Relaxed structures from a DFT study of C on O's site next to S on O's site in Ga2O3 (C2/m)

They can include metastable forms and reference structures, such as a clean host or a free molecule. Learned potentials proposed many of the starting structures, and made any amorphous part.

A periodic cell (CGa68O100S), relaxed in HSE06:
170
Lattice="-3.3664 -4.563 -11.2802 -1.3865 -12.168 5.6401 -10.8923 6.084 -5.6401" pbc="T T T"
Ga -13.549 1.508 -15.249
O -13.111 -4.573 -13.496
O -13.118 -1.542 -13.511
O -13.099 1.519 -13.469
Ga -10.399 -0.228 -12.991
Ga -10.21 -3.123 -12.949
O -9.228 -1.6 -12.676
O -9.206 -4.611 -12.644
Ga -13.431 -6.095 -12.337
Ga -13.435 -3.05 -12.326
Ga -13.477 -0.023 -12.327
O -11.546 -6.101 -11.651
O -11.555 -3.097 -11.654
O -11.671 -0.185 -11.68
O -5.402 -4.58 -11.642
O -13.601 -7.61 -10.932
O -7.459 -6.1 -10.903
O -13.609 -4.584 -10.925
O -7.456 -3.073 -10.91
C -9.771 1.521 -10.363
Ga -11.728 -10.651 -10.255
Ga -11.71 -7.587 -10.264
Ga -5.564 -6.092 -10.231
Ga -11.716 -4.564 -10.239
Ga -5.554 -3.058 -10.239
Ga -11.73 -1.538 -10.229
Ga -11.741 1.527 -10.158
O -9.803 -7.609 -9.903
O -3.65 -6.091 -9.91
O -9.801 -4.581 -9.902
O -9.809 -1.566 -9.904
O -9.839 -10.649 -9.789
Ga -8.817 -0.012 -9.656
Ga -8.816 -9.125 -9.617
Ga -8.806 -6.093 -9.608
Ga -8.808 -3.062 -9.618
O -12.093 -12.195 -9.114
O -12.086 -9.105 -9.11
O -5.895 -7.612 -9.072
O -12.062 -6.077 -9.08
O -5.899 -4.574 -9.076
O -12.072 -3.051 -9.074
O -5.869 -1.556 -9.056
O -12.111 -0.029 -9.056
O -12.109 3.081 -9.057
O -8.353 -0.006 -7.868
O -8.332 -12.184 -7.846
O -8.33 -9.11 -7.846
O -8.342 -6.08 -7.835
O -8.332 -3.043 -7.845
Ga -5.377 -10.659 -7.315
Ga -11.785 -8.896 -7.345
Ga -5.443 -7.606 -7.299
Ga -11.6 -6 -7.302
Ga -5.46 -4.563 -7.303
Ga -11.602 -3.009 -7.303
Ga -5.444 -1.521 -7.282
Ga -11.605 0.002 -7.297
Ga -11.604 3.058 -7.3
O -10.598 1.528 -7.108
O -4.44 -12.195 -7.025
O -4.445 -9.122 -7.025
O -10.614 -7.523 -7.035
O -4.466 -6.078 -7.009
O -10.593 -4.51 -7.012
O -4.472 -3.049 -6.988
O -10.602 -1.504 -7.009
O -10.603 4.566 -7.012
Ga -8.682 -13.706 -6.658
Ga -8.445 -10.647 -6.715
Ga -8.682 -7.587 -6.657
Ga -8.681 -4.552 -6.68
Ga -2.586 -3.021 -6.683
Ga -8.685 -1.517 -6.703
Ga -8.687 1.522 -6.726
S -10.732 -10.647 -6.443
O -6.762 -13.736 -6.004
O -6.71 -10.651 -6.001
O -13.059 -8.935 -6.037
O -6.761 -7.565 -5.998
O -12.949 -6.025 -6.012
O -6.789 -4.549 -5.999
O -6.795 -1.514 -5.999
O -6.803 1.525 -6.019
O -8.752 -12.278 -5.253
O -8.752 -9.016 -5.253
O -2.751 -7.658 -5.274
O -8.842 -6.055 -5.273
O -2.684 -4.556 -5.257
O -8.843 -3.032 -5.279
O -2.759 -1.455 -5.268
O -8.852 0.002 -5.297
O -8.859 3.027 -5.308
Ga -6.937 -12.204 -4.556
Ga -6.939 -9.09 -4.553
Ga -13.12 -7.575 -4.588
Ga -6.94 -6.068 -4.599
Ga -6.955 -3.038 -4.595
Ga -6.971 -0.005 -4.603
Ga -6.967 3.016 -4.632
O -5.027 -15.227 -4.27
O -5.035 -12.171 -4.282
O -5.044 -9.127 -4.258
O -11.197 -7.559 -4.267
O -5.027 -6.065 -4.256
O -11.186 -4.546 -4.273
O -5.041 -3.034 -4.255
O -11.183 -1.52 -4.273
O -5.067 0.018 -4.252
O -11.18 1.508 -4.314
Ga -4.055 -13.695 -3.997
Ga -4.052 -10.648 -3.982
Ga -10.206 -9.113 -4.018
Ga -4.063 -7.602 -3.968
Ga -10.195 -6.064 -3.982
Ga -4.039 -4.547 -3.966
Ga -10.188 -3.036 -3.986
Ga -4.072 -1.5 -3.964
Ga -10.187 -0.005 -3.994
Ga -10.197 3.027 -4.004
O -7.281 -10.647 -3.444
O -7.254 -7.566 -3.413
O -7.286 -4.557 -3.434
O -7.303 -1.524 -3.436
O -7.319 1.509 -3.443
O -3.626 -13.67 -2.221
O -3.612 -10.638 -2.204
O -9.739 -9.116 -2.232
O -3.62 -7.601 -2.189
O -9.723 -6.081 -2.207
O -3.597 -4.56 -2.187
O -9.716 -3.05 -2.214
O -3.601 -1.522 -2.193
O -3.598 1.517 -2.197
Ga -6.84 -10.641 -1.668
Ga -6.837 -4.571 -1.663
Ga -6.836 -1.553 -1.666
Ga -6.827 -7.595 -1.643
O -5.861 -12.158 -1.368
O -5.858 -9.123 -1.359
O -11.975 -4.574 -1.382
O -5.846 -3.059 -1.36
O -5.854 -6.077 -1.307
Ga -10.077 -7.609 -1.069
Ga -10.071 -4.566 -1.054
Ga -3.949 -12.156 -1.041
Ga -3.945 -9.124 -1.039
Ga -3.935 -6.081 -1.036
Ga -3.934 -3.04 -1.035
Ga -3.926 -0.006 -1.035
O -2.053 -9.103 -0.367
O -8.183 -7.604 -0.363
O -2.047 -6.081 -0.356
O -8.177 -4.573 -0.362
O -2.042 -3.049 -0.355
O -4.111 -10.619 0.369
O -4.109 -7.592 0.378
O -10.235 -6.092 0.36
O -4.102 -4.569 0.38
Ga -2.21 -10.634 1.041
Ga -2.207 -7.605 1.048
Ga -2.207 -4.567 1.051
O -6.447 -9.123 1.378
Ga -5.448 -10.64 1.67
Ga -5.451 -7.612 1.664
O -2.56 -12.145 2.207
O -2.545 -9.121 2.203
O -2.538 -6.087 2.212
Ga -2.084 -12.168 3.977
Ga -2.078 -9.144 3.973

A periodic cell (CGa68O100S), relaxed in DD-r2SCAN (26.5% exact exchange):
170
Lattice="-3.3153 -4.5262 -11.2031 -1.3831 -12.0698 5.6015 -10.7797 6.0349 -5.6015" pbc="T T T"
Ga -13.39 1.496 -15.146
O -12.956 -4.535 -13.405
O -12.964 -1.528 -13.42
O -12.946 1.508 -13.379
Ga -10.096 -3.098 -12.862
Ga -10.289 -0.227 -12.905
O -9.096 -4.573 -12.562
O -9.119 -1.586 -12.593
Ga -13.282 -6.045 -12.253
Ga -13.286 -3.024 -12.243
Ga -13.331 -0.021 -12.242
O -11.415 -6.05 -11.569
O -5.33 -4.543 -11.561
O -11.424 -3.069 -11.571
O -11.542 -0.182 -11.596
O -13.457 -7.548 -10.863
O -13.465 -4.546 -10.855
O -7.374 -6.05 -10.834
O -7.371 -3.048 -10.841
C -9.662 1.509 -10.288
Ga -11.602 -10.564 -10.185
Ga -11.584 -7.526 -10.195
Ga -5.497 -6.042 -10.163
Ga -11.59 -4.527 -10.171
Ga -5.487 -3.033 -10.17
Ga -11.604 -1.525 -10.16
Ga -11.62 1.514 -10.093
O -9.697 -7.548 -9.834
O -3.602 -6.041 -9.842
O -9.695 -4.544 -9.833
O -9.702 -1.553 -9.834
O -9.731 -10.563 -9.721
Ga -8.712 -9.051 -9.552
Ga -8.703 -3.037 -9.552
Ga -8.71 -0.013 -9.589
Ga -8.702 -6.043 -9.544
O -11.975 -12.096 -9.055
O -11.967 -9.032 -9.05
O -5.834 -7.55 -9.012
O -11.941 -6.028 -9.018
O -5.839 -4.536 -9.016
O -11.951 -3.027 -9.013
O -5.805 -1.543 -8.996
O -11.993 -0.028 -8.996
O -11.991 3.056 -8.997
O -8.23 -12.086 -7.794
O -8.229 -9.035 -7.794
O -8.243 -6.029 -7.784
O -8.232 -3.018 -7.793
O -8.25 -0.007 -7.815
Ga -5.319 -10.573 -7.266
Ga -11.671 -8.823 -7.298
Ga -5.386 -7.545 -7.251
Ga -11.484 -5.95 -7.254
Ga -5.405 -4.526 -7.255
Ga -11.486 -2.983 -7.255
Ga -11.489 0.004 -7.25
Ga -11.488 3.033 -7.253
Ga -5.388 -1.507 -7.234
O -10.485 1.517 -7.064
O -4.385 -12.097 -6.981
O -4.391 -9.048 -6.982
O -10.501 -7.462 -6.991
O -4.413 -6.028 -6.967
O -10.48 -4.473 -6.968
O -10.489 -1.491 -6.966
O -10.49 4.529 -6.969
O -4.42 -3.025 -6.945
Ga -8.355 -10.561 -6.669
Ga -8.591 -1.504 -6.658
Ga -8.592 1.51 -6.681
Ga -8.589 -13.596 -6.614
Ga -8.59 -7.525 -6.613
Ga -8.588 -4.514 -6.635
Ga -2.554 -2.997 -6.637
S -10.623 -10.56 -6.404
O -6.686 -13.625 -5.961
O -6.634 -10.565 -5.956
O -12.927 -8.864 -5.992
O -6.686 -7.503 -5.955
O -12.815 -5.978 -5.969
O -6.715 -4.512 -5.955
O -6.72 -1.501 -5.955
O -6.727 1.513 -5.975
O -8.764 0.004 -5.266
O -8.77 3.003 -5.277
O -8.661 -12.18 -5.221
O -8.662 -8.942 -5.221
O -2.721 -7.596 -5.243
O -8.754 -6.005 -5.242
O -2.658 -4.519 -5.227
O -8.755 -3.006 -5.248
O -2.729 -1.442 -5.238
Ga -12.992 -7.514 -4.558
Ga -6.87 -6.019 -4.57
Ga -6.885 -3.012 -4.565
Ga -6.9 -0.003 -4.573
Ga -6.896 2.993 -4.603
Ga -6.864 -12.105 -4.527
Ga -6.867 -9.017 -4.524
O -4.981 -12.072 -4.251
O -11.07 1.496 -4.283
O -4.975 -15.104 -4.24
O -4.99 -9.053 -4.227
O -11.087 -7.498 -4.236
O -4.976 -6.016 -4.225
O -11.076 -4.508 -4.243
O -4.991 -3.008 -4.225
O -11.074 -1.507 -4.242
O -5.016 0.018 -4.221
Ga -4.005 -13.584 -3.971
Ga -4.001 -10.562 -3.955
Ga -10.095 -9.037 -3.99
Ga -10.087 -6.015 -3.955
Ga -10.082 -3.01 -3.959
Ga -10.08 -0.003 -3.967
Ga -10.09 3.004 -3.978
Ga -4.014 -7.54 -3.94
Ga -3.994 -4.509 -3.94
Ga -4.024 -1.487 -3.937
O -7.214 -10.56 -3.421
O -7.188 -7.505 -3.391
O -7.221 -4.519 -3.412
O -7.239 -1.51 -3.413
O -7.254 1.499 -3.42
O -3.581 -13.56 -2.207
O -3.566 -10.552 -2.19
O -9.632 -9.041 -2.217
O -3.575 -7.539 -2.175
O -9.62 -6.031 -2.194
O -3.554 -4.523 -2.174
O -9.613 -3.025 -2.2
O -3.556 -1.509 -2.179
O -3.553 1.505 -2.184
Ga -6.779 -10.554 -1.658
Ga -6.777 -4.533 -1.654
Ga -6.775 -1.54 -1.657
Ga -6.766 -7.533 -1.633
O -5.803 -12.059 -1.363
O -5.799 -9.048 -1.353
O -11.858 -4.537 -1.378
O -5.788 -3.034 -1.355
O -5.796 -6.027 -1.303
Ga -9.979 -7.546 -1.062
Ga -3.91 -12.057 -1.035
Ga -3.905 -9.05 -1.033
Ga -3.896 -6.031 -1.029
Ga -9.973 -4.529 -1.047
Ga -3.895 -3.015 -1.029
Ga -3.887 -0.006 -1.029
O -2.031 -9.03 -0.362
O -8.103 -7.541 -0.357
O -2.026 -6.032 -0.351
O -8.097 -4.535 -0.357
O -2.021 -3.025 -0.352
O -4.077 -10.533 0.362
O -4.074 -7.53 0.371
O -10.144 -6.042 0.351
O -4.067 -4.532 0.373
Ga -2.194 -10.548 1.033
Ga -2.191 -7.542 1.039
Ga -2.191 -4.53 1.042
O -6.392 -9.049 1.371
Ga -5.395 -10.554 1.657
Ga -5.399 -7.551 1.653
O -2.549 -12.047 2.191
O -2.534 -9.046 2.187
O -2.527 -6.037 2.197
Ga -2.077 -12.069 3.948
Ga -2.071 -9.07 3.944

A periodic cell (CGa68O100S), relaxed in r2SCAN:
170
Lattice="-3.3555 -4.5596 -11.2827 -1.3864 -12.1589 5.6413 -10.8701 6.0794 -5.6413" pbc="T T T"
Ga -13.513 1.507 -15.25
O -13.065 -4.569 -13.501
O -13.073 -1.54 -13.515
O -13.054 1.519 -13.472
Ga -10.191 -3.119 -12.956
Ga -10.383 -0.226 -12.998
O -9.183 -4.606 -12.653
O -9.205 -1.596 -12.685
Ga -13.401 -6.09 -12.342
Ga -13.405 -3.047 -12.331
Ga -13.45 -0.021 -12.33
O -11.527 -3.09 -11.651
O -11.645 -0.179 -11.675
O -11.518 -6.094 -11.649
O -5.385 -4.576 -11.64
O -13.576 -7.603 -10.942
O -7.445 -6.094 -10.913
O -13.583 -4.579 -10.935
O -7.442 -3.069 -10.92
C -9.749 1.52 -10.362
Ga -11.705 -10.643 -10.257
Ga -11.687 -7.582 -10.266
Ga -5.552 -6.087 -10.234
Ga -11.692 -4.561 -10.242
Ga -5.541 -3.055 -10.241
Ga -11.708 -1.537 -10.231
Ga -11.718 1.526 -10.168
O -9.784 -7.604 -9.901
O -3.642 -6.086 -9.91
O -9.782 -4.578 -9.901
O -9.79 -1.564 -9.903
O -9.822 -10.641 -9.777
Ga -8.794 -0.01 -9.658
Ga -8.791 -9.118 -9.616
Ga -8.782 -6.088 -9.609
Ga -8.784 -3.059 -9.619
O -12.089 -12.185 -9.119
O -12.082 -9.099 -9.114
O -5.898 -7.605 -9.077
O -12.054 -6.073 -9.083
O -5.904 -4.57 -9.08
O -12.065 -3.05 -9.077
O -5.871 -1.554 -9.06
O -12.105 -0.029 -9.062
O -12.104 3.078 -9.063
O -8.316 -0.007 -7.873
O -8.294 -12.176 -7.848
O -8.292 -9.101 -7.848
O -8.308 -6.074 -7.838
O -8.298 -3.041 -7.848
Ga -11.769 -8.89 -7.351
Ga -5.371 -10.651 -7.321
Ga -5.438 -7.601 -7.305
Ga -11.582 -5.996 -7.308
Ga -5.456 -4.559 -7.309
Ga -11.584 -3.006 -7.309
Ga -5.438 -1.518 -7.288
Ga -11.588 0.003 -7.306
Ga -11.587 3.055 -7.309
O -10.573 1.527 -7.125
O -4.428 -12.186 -7.033
O -4.434 -9.115 -7.034
O -10.591 -7.518 -7.042
O -4.457 -6.072 -7.018
O -10.57 -4.507 -7.02
O -4.463 -3.047 -6.996
O -10.58 -1.502 -7.018
O -10.581 4.562 -7.021
Ga -8.663 -13.695 -6.662
Ga -8.429 -10.639 -6.714
Ga -8.663 -7.581 -6.661
Ga -8.663 -4.548 -6.683
Ga -2.582 -3.019 -6.684
Ga -8.666 -1.515 -6.707
Ga -8.667 1.52 -6.731
S -10.712 -10.638 -6.453
O -6.744 -13.725 -6
O -6.691 -10.643 -5.995
O -13.034 -8.933 -6.031
O -6.744 -7.559 -5.994
O -12.921 -6.023 -6.008
O -6.773 -4.545 -5.995
O -6.779 -1.512 -5.996
O -6.786 1.523 -6.016
O -8.735 -12.268 -5.26
O -8.735 -9.01 -5.259
O -2.75 -7.651 -5.283
O -8.828 -6.051 -5.281
O -2.686 -4.553 -5.267
O -8.83 -3.028 -5.288
O -2.757 -1.454 -5.277
O -8.839 0.004 -5.307
O -8.845 3.025 -5.318
Ga -6.922 -12.194 -4.559
Ga -6.925 -9.084 -4.555
Ga -13.099 -7.568 -4.589
Ga -6.928 -6.062 -4.6
Ga -6.943 -3.034 -4.597
Ga -6.959 -0.003 -4.605
Ga -6.955 3.015 -4.634
O -5.018 -15.216 -4.268
O -5.025 -12.161 -4.279
O -5.034 -9.12 -4.255
O -11.178 -7.554 -4.265
O -5.02 -6.059 -4.251
O -11.167 -4.542 -4.271
O -5.035 -3.03 -4.252
O -11.164 -1.519 -4.271
O -11.16 1.507 -4.315
O -5.06 0.019 -4.249
Ga -4.041 -13.685 -3.996
Ga -4.037 -10.64 -3.981
Ga -10.183 -9.107 -4.018
Ga -4.05 -7.595 -3.966
Ga -10.171 -6.06 -3.981
Ga -4.028 -4.542 -3.965
Ga -10.165 -3.033 -3.985
Ga -4.06 -1.497 -3.962
Ga -10.163 -0.004 -3.994
Ga -10.172 3.026 -4.004
O -7.283 -10.638 -3.446
O -7.256 -7.56 -3.415
O -7.291 -4.552 -3.436
O -7.308 -1.521 -3.438
O -7.323 1.51 -3.446
O -3.603 -13.66 -2.221
O -3.588 -10.63 -2.205
O -9.701 -9.108 -2.235
O -3.597 -7.594 -2.19
O -9.688 -6.076 -2.209
O -3.575 -4.556 -2.188
O -9.681 -3.048 -2.215
O -3.578 -1.52 -2.194
O -3.574 1.516 -2.198
Ga -6.833 -10.632 -1.673
Ga -6.831 -4.566 -1.668
Ga -6.829 -1.55 -1.672
Ga -6.82 -7.588 -1.647
O -5.849 -12.148 -1.374
O -5.846 -9.115 -1.364
O -11.951 -4.57 -1.389
O -5.835 -3.055 -1.366
O -5.843 -6.071 -1.309
Ga -10.058 -7.603 -1.072
Ga -10.051 -4.563 -1.056
Ga -3.941 -12.146 -1.043
Ga -3.937 -9.116 -1.041
Ga -3.927 -6.075 -1.037
Ga -3.927 -3.037 -1.037
Ga -3.919 -0.006 -1.037
O -2.047 -9.096 -0.362
O -8.166 -7.598 -0.358
O -2.041 -6.076 -0.352
O -8.159 -4.569 -0.357
O -2.036 -3.047 -0.352
O -4.108 -10.611 0.362
O -4.106 -7.585 0.371
O -10.221 -6.087 0.352
O -4.099 -4.565 0.374
Ga -2.209 -10.625 1.042
Ga -2.206 -7.598 1.047
Ga -2.205 -4.563 1.05
O -6.439 -9.115 1.383
Ga -5.435 -10.631 1.672
Ga -5.438 -7.606 1.668
O -2.575 -12.135 2.207
O -2.559 -9.113 2.202
O -2.553 -6.082 2.211
Ga -2.088 -12.158 3.974
Ga -2.082 -9.137 3.97
